Relaxed structures from a DFT study of these cases:
- interstitial I in W (Pm-3n)
- a neutral W vacancy in W (Pm-3n); the lowest of the inequivalent W sites
- I trapped at a vacancy in W (Pm-3n); the lowest of the inequivalent W sites
- I migration by the interstitial mechanism in W (Pm-3n)

They can include metastable forms, forms that only their symmetry keeps from distorting, and reference structures, such as a clean host or a free molecule. Many lattices were held, and may come from another functional. Learned potentials proposed many of the starting structures, and made any amorphous part.

A supercell (1 I and 128 W atoms), relaxed in r2SCAN:
129
Lattice="10.1211 0 10.1211 0 10.1211 10.1211 -10.1211 0 10.1211" pbc="T T T"
W -1.277 0 2.534
W -0.014 2.535 3.805
W -0.007 0.022 5.057
W -2.531 1.269 5.059
W 2.527 1.269 5.092
W 0.005 5.067 5.074
W 0 2.54 6.337
W -1.27 0.008 7.595
W 1.252 0.026 7.591
W 3.78 0.008 7.594
W -2.514 2.525 7.594
W 2.522 2.539 7.604
W -1.255 5.052 7.592
W 1.269 5.059 7.594
W -4.982 2.506 8.816
W 0.002 7.565 8.842
W 0.005 2.531 8.861
W 5.025 2.526 8.868
W 0.002 0.01 10.12
W -7.654 1.243 10.091
W 7.488 1.23 10.144
W -2.491 1.253 10.119
W 2.522 1.264 10.116
W -2.479 3.785 10.124
W 2.528 3.796 10.12
W -4.903 5.14 10.102
W 0.013 5.054 10.112
W 5.037 5.059 10.123
W -2.499 6.323 10.119
W 2.527 6.326 10.11
W -0.036 10.051 10.154
I -6.945 3.8 10.78
W -4.832 2.422 11.429
W 0.016 2.531 11.385
W 5.039 2.529 11.383
W 0.003 7.584 11.368
W 1.267 0 12.645
W 2.532 2.533 12.629
W -1.251 5.064 12.64
W 1.275 5.065 12.615
W 3.793 5.061 12.631
W 6.308 5.062 12.645
W 2.53 7.599 12.62
W -2.476 2.521 12.672
W 7.571 2.53 12.651
W -3.757 5.071 12.685
W -2.534 7.596 12.654
W 1.259 10.116 12.66
W -7.608 2.444 12.814
W -6.281 5.17 12.885
W 0.013 2.533 13.931
W 5.056 2.528 13.898
W -5.053 7.615 13.93
W -0.002 7.611 13.892
W 5.062 7.593 13.905
W -5.024 2.515 13.955
W 2.528 1.256 15.124
W 2.527 3.811 15.117
W -0.031 5.083 15.093
W 2.553 6.362 15.08
W 5.059 0.004 15.181
W -2.525 1.256 15.182
W -7.587 3.804 15.237
W -2.523 3.793 15.189
W 7.594 3.795 15.183
W -5.039 5.066 15.236
W 5.061 5.061 15.162
W -7.591 6.34 15.22
W -2.531 6.335 15.186
W 7.588 6.323 15.181
W -2.539 8.865 15.179
W 2.533 8.873 15.163
W 5.065 10.115 15.18
W 5.097 2.527 16.415
W 5.065 7.591 16.435
W -0.027 7.681 16.409
W -5.073 2.526 16.461
W 0 2.522 16.457
W -5.056 7.594 16.454
W 1.256 5.38 17.369
W 2.614 2.431 17.549
W 3.812 5.067 17.633
W -2.618 2.505 17.679
W -6.327 5.063 17.729
W -3.784 5.058 17.725
W -1.259 5.069 17.711
W 6.332 5.056 17.697
W -7.594 7.582 17.713
W -2.532 7.594 17.711
W 7.587 7.569 17.705
W 2.562 7.661 17.678
W -6.319 10.081 17.706
W -3.794 10.118 17.714
W 6.301 10.1 17.71
W -0.348 2.217 18.976
W -5.068 7.591 18.979
W -0.016 7.632 18.96
W 5.07 7.594 18.972
W 1.476 3.792 19.181
W -2.594 3.779 20.239
W -2.587 6.335 20.24
W 2.5 6.351 20.173
W 2.517 8.84 20.24
W 7.572 8.838 20.244
W -7.595 8.873 20.23
W -2.532 8.857 20.243
W -5.052 10.113 20.236
W 5.03 10.111 20.243
W -0.157 5.161 20.319
W -0.08 2.525 21.524
W -5.072 7.593 21.503
W -0.008 7.63 21.512
W 5.056 7.601 21.515
W -1.295 5.064 22.807
W -2.533 7.587 22.769
W 2.522 7.599 22.779
W -6.316 10.107 22.769
W -3.782 10.097 22.779
W -1.256 10.116 22.775
W 3.792 10.118 22.763
W 6.314 10.118 22.773
W 1.222 5.084 22.854
W 0.002 7.594 24.039
W -2.531 8.844 25.292
W 2.534 8.855 25.301
W 0 10.118 25.301
W 0.004 7.584 26.563
W -1.301 10.031 27.806
W 1.247 10.082 27.818

A supercell (1 I and 127 W atoms), relaxed in r2SCAN:
128
Lattice="10.1211 0 10.1211 0 10.1211 10.1211 -10.1211 0 10.1211" pbc="T T T"
W -1.312 0.001 2.53
W -0.004 2.587 3.81
W -5.059 0 5.058
W 0 -0.001 5.09
W 5.063 0 5.068
W -2.526 1.268 5.057
W 2.532 1.282 5.117
W 0 2.532 6.336
W -6.32 0 7.578
W -3.793 0 7.586
W -1.263 0 7.587
W 1.265 0 7.606
W 3.801 0 7.604
W 6.328 0 7.596
W -2.528 2.528 7.59
W 2.534 2.53 7.598
W -1.267 5.061 7.591
W 1.263 5.06 7.591
W 0.001 7.59 8.846
W -5.056 2.528 8.854
W 0 2.527 8.86
W 5.065 2.528 8.858
W -5.059 0 10.114
W -0.001 0 10.121
W 5.062 0 10.124
W -7.589 1.281 10.064
W -2.532 1.265 10.122
W 2.532 1.264 10.124
W 7.595 1.269 10.125
W -2.536 3.793 10.124
W 2.529 3.791 10.124
W -5.063 5.06 10.123
W -0.005 5.053 10.121
W 5.058 5.061 10.123
W -2.535 6.324 10.123
W 2.528 6.316 10.12
W -5.066 2.527 11.384
W -0.002 2.528 11.389
W 5.061 2.529 11.387
W -0.006 7.533 11.372
W -6.28 0.001 12.652
W -3.786 0 12.652
W -1.258 0 12.652
W 1.264 0 12.652
W 3.785 -0.001 12.652
W 6.314 0 12.652
W -2.534 2.526 12.652
W 2.531 2.53 12.652
W 7.587 2.538 12.652
W -7.593 2.558 12.652
W -1.271 5.047 12.652
W 1.263 5.047 12.652
W -6.328 5.056 12.652
W -3.8 5.055 12.651
W 3.793 5.064 12.652
W 6.321 5.066 12.651
W -2.535 7.583 12.652
W 2.53 7.56 12.651
I 1.266 10.114 12.652
W -5.065 2.527 13.919
W -0.002 2.528 13.914
W 5.061 2.529 13.916
W -0.005 7.533 13.931
W -5.06 7.592 13.916
W 5.056 7.594 13.919
W -0.001 0 15.182
W -2.531 1.265 15.182
W 2.532 1.264 15.18
W -7.592 3.804 15.184
W -2.536 3.793 15.179
W 2.528 3.791 15.18
W 7.585 3.797 15.18
W -5.063 5.06 15.18
W -0.005 5.053 15.182
W 5.058 5.061 15.18
W -7.593 6.33 15.179
W -2.535 6.324 15.18
W 2.529 6.316 15.183
W 7.585 6.328 15.179
W 2.534 8.839 15.241
W -2.527 8.852 15.178
W -5.057 2.529 16.449
W 0 2.528 16.443
W 5.065 2.528 16.446
W -5.056 7.593 16.446
W 5.065 7.592 16.449
W 0 7.588 16.458
W -1.263 0 17.717
W 1.265 0 17.697
W -2.528 2.528 17.713
W 2.534 2.53 17.705
W -6.323 5.06 17.712
W -3.797 5.06 17.712
W -1.268 5.06 17.712
W 1.263 5.06 17.712
W 3.798 5.061 17.712
W 6.324 5.06 17.712
W -7.587 7.59 17.704
W -2.528 7.593 17.711
W 2.534 7.59 17.72
W 7.593 7.593 17.713
W 0 2.532 18.967
W -5.056 7.592 18.975
W 0 7.593 18.982
W 5.065 7.593 18.979
W 0 -0.001 20.213
W -2.536 3.797 20.244
W 2.53 3.805 20.241
W -0.005 5.067 20.242
W -2.536 6.328 20.245
W 2.528 6.33 20.245
W -7.587 8.839 20.183
W -2.532 8.855 20.243
W 2.532 8.857 20.245
W 7.594 8.852 20.246
W -0.004 2.587 21.493
W -5.065 7.594 21.505
W -0.002 7.593 21.511
W 5.061 7.592 21.509
W -1.271 5.074 22.773
W 1.263 5.073 22.773
W -2.534 7.595 22.773
W 2.531 7.591 22.773
W -0.002 7.593 24.035
W -0.005 5.067 25.303
W -2.532 8.855 25.302
W 2.532 8.857 25.3
W 0 7.593 26.564
